First-principles data

clean Ru(0001), reaction [C4H9S]* + Si(OH)(OtBu)3 → OH* + [C4H9S]Si(OtBu)3 (Si(OH)(OtBu)3 = tris(tert-butoxy)(hydroxy)silane) at a full inhibitor layer of butanethiol (bound by BuSH → C4H9S* + ½ H2; 5.7 per nm²), 1.57 nm² cell / rev-vdW-DF2//r²SCAN+rVV10 (remark: not checked against measurements; a surface atom is drawn up, over an unknown barrier; an inhibitor lifts off the surface, over an unknown barrier; from a constrained structure, not a true saddle; its electronic state is in doubt) / apparent barrier (transition state vs. separated reactants): 7.59 eV / surface reaction barrier starting from the adsorbed state: 8.23 eV
amorphous HfO<sub>2</sub> with 6.7 OH/nm², reaction O-H* + HfCl4 → O-HfCl3* + HCl at a full inhibitor layer of 1,2,4-triazole (bound by triazole + OH* → C2H2N3* + H2O; 4.2 per nm²), less one molecule per cell,, 1.19 nm² cell / ωB97M-V//r²SCAN+rVV10 (remark: not checked against measurements; an unconfirmed saddle; one patch of a glass that a learned potential made) / apparent barrier (transition state vs. separated reactants): -0.29 eV / surface reaction barrier starting from the adsorbed state: 1.23 eV / change in transition-state energy on inhibition, inhibited minus uninhibited, most favourable site on each surface: 1.31 eV
W(110) with a (2×1) array of threefold-coordinated O adatoms at a coverage of 0.5 ML, reaction [C6H5N]H* + Ru(EtCp)2 → [C6H5N]Ru(EtCp)* + EtCpH (Ru(EtCp)2 = bis(ethylcyclopentadienyl)ruthenium) at a full inhibitor layer of aniline (bound by aniline → C6H6N* + ½ H2; 3.5 per nm²), 1.70 nm² cell / r²SCAN+rVV10 (remark: not checked against measurements; from a constrained structure, not a true saddle) / apparent barrier (transition state vs. separated reactants): 5.15 eV / surface reaction barrier starting from the adsorbed state: 5.72 eV